Computed values

Formula  Case  Theory  Remark  E_seg at the most stable site vs. the same site type in bulk CuAl₂ (negative if bound) [eV]
Al substituting for Cu at the Σ5 (310)[001] symmetric tilt grain boundary in θ-CuAl2  solute coverage 1.1 atoms/nm²  DFT-PBEsol  not checked against measurements; may include another fault beside the boundary; the solute's site lies off the boundary plane  -0.01